Within HSE06, the (101) face of Ge2MnZr (P4/nmm) (thickness t = 10.4 Å) is found to have an E_vac − EF of 4.7 eV. Within PBEsol+DMFT, a neutral Pt vacancy in TiCo4Pt (F-43m) (24-atom cell) is found to have a long-time d-shell moment in the paramagnet (maximum over sites) of 0.698 Bohr magnetons and a max. instantaneous d moment of 1.611 Bohr magnetons. La_Ba (site 2 of 2) in 9R-BaO3Ru (on 1 of 6 sublattice sites) was studied in SOGGA (remark: doubtful: it includes the strain energy of another functional's geometry), where its ΔE_sub equals -0.9 eV. Within SevenNet-l3i5 (machine-learned potential), SrIrZn2 (P63/mmc) is found to have an incompressibility of 69 GPa. Bi_S (next to 3 Pt) in a sheet of Pt3S2Se6V (on 1 of 6 sublattice sites) was studied in PBEsol, where its ΔE_sub equals 0.9 eV. Neutral V_P in Ba5P2Sb (Fmmm) (32-atom simulation cell) was studied in HSEsol, where its mean density of states in a window of roughly ±0.4 eV centred on EF equals 0.532 states/eV per atom. Within MVS, Ag_Cu in AlCuPt2 (P4/mmm) (on 1 of 8 sublattice sites) is found to have a mean density of states in a window of roughly ±0.4 eV centred on EF of 0.214 states/eV per atom. Within optB86b-vdW, a 2D form of Pt2S2Se4Sn (C2/m) (2 layers thick) is found to have an ionization potential (IP) of 5.8 eV. Within PET-MAD-S 1.6 (machine-learned potential), C2SV4Zn (P-6m2) is found to have a formation energy per atom of -0.6 eV per atom. A (0001) thin film of Cu3Si (thickness ≈ 8 Å, Pd substituted for the outermost Cu) was studied in BLYP (remark: doubtful), where its E_vac − EF equals 4.6 eV. The (100) face of BiIn3Te4 (I4/mmm) (thickness t = 9.4 Å) was studied in LDA, where its E_vac − EF equals 4.7 eV. GaIn3Se2Te2 (Pm) was studied in r²SCAN+D3(BJ), where its electron effective mass equals 0.14 m_e. Neutral V_In (next to 1 N) in As2GaIn3N2 (Cm) (pure-element reservoirs, 48-atom supercell) was studied in PBEsol, where its E_f equals 2.1 eV. Cr_Cu in delafossite CuLaO2 (on 1 of 8 sublattice sites) was studied in LDA (remark: doubtful: differences from other cells or methods may come from unequal k-meshes, smearings or other settings), where its maximum spin magnetic moment on a single atom equals 4.525 Bohr magnetons. Within r²SCAN+rVV10, Sn_Zr (next to 3 S and 3 Se) in a sheet of S3Se3TiZr2 (on 1 of 6 sublattice sites) is found to have a conduction band minimum below the vacuum level of 5.8 eV. Within r²SCAN+SOC, the (10-10) face of HfNb2Ta2 (R-3m) (thickness t = 10.9 Å) (remark: doubtful: it includes the strain energy of another functional's geometry) is found to have a surface energy per unit area of 2.5 J/m².